Crystal  Functional  Remark  Shortest adatom–Cu bond length at the saddle point of the hop with the lowest activation energy [Å]  Saddle-point height over the outermost atom of the clean surface, lowest-energy hopping path [Å]  Bader charge at the saddle point of the lowest-barrier hop [e]  abs(ms) of the adatom from Hirshfeld partitioning, saddle point of the lowest-barrier hop [μB]
a single W adatom on Cu(111) with Mg in a quarter of its top layer  r²SCAN+rVV10  functionals disagree on its spin; the added element's arrangement is assumed  2.36  1.41  -0.33  3.90